Within LAK on r2SCAN geometries, a Zn atom (bonded to 5 O; 3.33 Å from the defect) at an O vacancy holding one H (charge +1; as H on metal; the missing O was bonded to 2 In and 2 Zn; nearest metals Zn at 1.8 Å, In at 2.2 Å, In at 2.2 Å, Zn at 2.9 Å and Zn at 3.5 Å) in amorphous indium gallium zinc oxide with an atomic ratio of In:Ga:Zn = 5:1:3 (remark: such values missed their lab check; a learned potential made the glass; the sign means little, as η is near 1) is found to have a C_Q(⁶⁷Zn) of 11.1 MHz.
A Zn atom (bonded to 4 O; 3.19 Å from the defect) at interstitial H (charge -1; as H on metal; nearest metals Ga at 1.7 Å, In at 1.9 Å, Zn at 2.8 Å, Zn at 2.9 Å and Zn at 3.2 Å) in amorphous indium gallium zinc oxide with an atomic ratio of In:Ga:Zn = 1:1:2 was studied in r2SCAN (remark: such values missed their lab check; a learned potential made the glass; usually not the lowest form at this charge), where its C_Q(⁶⁷Zn) equals -29.7 MHz and its EFG asymmetry parameter η equals 0.45.